HSE06 run on rhombohedral NaHS(11-20) surface (R3m), film thickness 15.5 Å finished: film thickness (nucleus to nucleus) = 14.59 angstrom, shortest interatomic distance d_min = 1.345 angstrom
r²SCAN run on rhombohedral Li2HCl(11-20) surface (R-3m), film thickness 5.0 Å finished: film thickness (nucleus to nucleus) = 3.746 angstrom
GGA-PBEsol run on monoclinic HoH2O2Cl(010) surface (P21/m), film thickness 3.6 Å finished: film thickness (nucleus to nucleus) = 4.180 angstrom, shortest interatomic distance d_min = 0.969 angstrom
HSE06 run on orthorhombic CaPtH4(110) surface (Immm), film thickness 12.0 Å finished: film thickness (nucleus to nucleus) = 10.90 angstrom, shortest interatomic distance d_min = 1.628 angstrom
HSE06 run on Cs2AuH5 (I4mm), (100) surface, 9.3 Å film finished: film thickness (nucleus to nucleus) = 8.417 angstrom, shortest interatomic distance d_min = 1.625 angstrom
r²SCAN run on rhombohedral AgF2H(11-20) surface (R-3m), film thickness 5.5 Å finished: film thickness (nucleus to nucleus) = 3.554 angstrom, shortest interatomic distance d_min = 1.132 angstrom
HSE06 run on trigonal Ba2H3I(11-20) surface (P-3m1), film thickness 4.4 Å finished: film thickness (nucleus to nucleus) = 2.549 angstrom, shortest interatomic distance d_min = 2.570 angstrom
HSE06 run on Rb2CdZn2O4 (C2/m), (110) surface, 13.1 Å film finished: film thickness (nucleus to nucleus) = 12.83 angstrom, shortest interatomic distance d_min = 1.839 angstrom
HSE06 run on Cs3H2F (Immm), (001) surface, 6.5 Å film finished: film thickness (nucleus to nucleus) = 4.191 angstrom, shortest interatomic distance d_min = 3.021 angstrom
HSE06 run on trigonal K2SiH6(11-20) surface (P-3m1), film thickness 10.6 Å finished: film thickness (nucleus to nucleus) = 10.01 angstrom, shortest interatomic distance d_min = 1.551 angstrom
r²SCAN run on monoclinic FrAsH(010) surface (C2/m), film thickness 8.6 Å finished: film thickness (nucleus to nucleus) = 5.898 angstrom, shortest interatomic distance d_min = 1.540 angstrom
HSE06 run on MgZnS2 (Pnma), (010) surface, 7.3 Å film (remark: doubtful: the cells may differ in a second way, such as a distortion that only some of them made, so their differences needn't come from the stated change) finished: film thickness (nucleus to nucleus) = 8.226 angstrom
HSE06 run on Ga3Al2As2Sb3 (I-4m2), (100) surface, 4.2 Å film (remark: doubtful: the cells may differ in a second way, such as a distortion that only some of them made, so their differences needn't come from the stated change) finished: film thickness (nucleus to nucleus) = 3.508 angstrom
HSE06 run on monoclinic SrAsH(110) surface (P21/m), film thickness 12.6 Å finished: film thickness (nucleus to nucleus) = 11.94 angstrom, shortest interatomic distance d_min = 1.538 angstrom
HSE06 run on monoclinic Cs5H4Br(110) surface (C2/m), film thickness 13.0 Å finished: film thickness (nucleus to nucleus) = 12.28 angstrom, shortest interatomic distance d_min = 2.785 angstrom
r²SCAN run on trigonal TiPd7Cu4(10-10) surface (P-3m1), film thickness 11.1 Å (remark: doubtful: the cell's symmetry or starting geometry may have kept it from a lower structure) finished: film thickness (nucleus to nucleus) = 9.890 angstrom
HSE06 run on HfNH (F-43m), (110) surface, 8.7 Å film finished: film thickness (nucleus to nucleus) = 7.681 angstrom, shortest interatomic distance d_min = 1.917 angstrom
HSE06 run on orthorhombic LiLa2O3H(010) surface (Immm), film thickness 5.6 Å finished: film thickness (nucleus to nucleus) = 4.418 angstrom, shortest interatomic distance d_min = 1.779 angstrom
HSE06 run on cubic AcOH(110) surface (F-43m), film thickness 4.1 Å finished: film thickness (nucleus to nucleus) = 2.541 angstrom, shortest interatomic distance d_min = 2.310 angstrom
GGA-PBEsol run on monoclinic TlHClBr(010) surface (Cm), film thickness 15.0 Å finished: film thickness (nucleus to nucleus) = 13.08 angstrom, shortest interatomic distance d_min = 1.378 angstrom
HSE06 run on Cs3IrH6 (Fm-3m), (110) surface, 12.7 Å film finished: film thickness (nucleus to nucleus) = 11.63 angstrom, shortest interatomic distance d_min = 1.655 angstrom
HSE06 run on tetragonal KBH4(001) surface (P42/nmc), film thickness 6.5 Å finished: film thickness (nucleus to nucleus) = 4.773 angstrom, shortest interatomic distance d_min = 1.224 angstrom
r²SCAN run on W3Mo (P4/nmm), (100) surface, 7.9 Å film (remark: doubtful: the cells may differ in a second way, such as a distortion that only some of them made, so their differences needn't come from the stated change) finished: film thickness (nucleus to nucleus) = 6.119 angstrom, shortest interatomic distance d_min = 2.566 angstrom
r²SCAN run on tetragonal TaNbCrRu(110) surface (P4mm), film thickness 8.7 Å (remark: doubtful: the cells may be in different spin or electronic states, so their differences needn't come from the stated change) finished: film thickness (nucleus to nucleus) = 6.655 angstrom, shortest interatomic distance d_min = 2.505 angstrom
HSE06 run on tetragonal Ra2TeH2(101) surface (I4/mmm), film thickness 12.7 Å finished: film thickness (nucleus to nucleus) = 11.21 angstrom, shortest interatomic distance d_min = 2.578 angstrom
GGA-PBEsol run on LiHTe (Pmc21), (110) surface, 3.7 Å film finished: film thickness (nucleus to nucleus) = 3.151 angstrom, shortest interatomic distance d_min = 1.676 angstrom
HSE06 run on LiC2HO2 (P-1), (010) surface, 14.1 Å film finished: film thickness (nucleus to nucleus) = 12.52 angstrom, shortest interatomic distance d_min = 1.083 angstrom
HSE06 run on monoclinic CsAsH2(010) surface (Cm), film thickness 8.9 Å finished: film thickness (nucleus to nucleus) = 7.911 angstrom, shortest interatomic distance d_min = 1.520 angstrom
HSE06 run on monoclinic Rb5H3Cl2(010) surface (C2/m), film thickness 6.5 Å finished: film thickness (nucleus to nucleus) = 5.340 angstrom, shortest interatomic distance d_min = 2.766 angstrom
GGA-PBEsol run on tetragonal MgCe2Cu2(100) surface (P4/mbm), film thickness 3.9 Å (remark: doubtful) finished: film thickness (nucleus to nucleus) = 2.567 angstrom
GGA-PBEsol run on cubic Eu2RuH6(110) surface (Fm-3m), film thickness 5.2 Å finished: film thickness (nucleus to nucleus) = 4.635 angstrom, shortest interatomic distance d_min = 1.698 angstrom
HSE06 run on monoclinic AcHO2(100) surface (P21), film thickness 8.5 Å finished: film thickness (nucleus to nucleus) = 8.350 angstrom, shortest interatomic distance d_min = 0.959 angstrom